Computed values

According to DFT-PBEsol, Ti substituting for Si at the (111) twin boundary in MnP-type NiSi (0.88 solute atoms per nm²) (remark: not checked against measurements) has a segregation energy from the same sort of site in bulk NiSi (negative if bound) at the most stable site of -0.46 eV.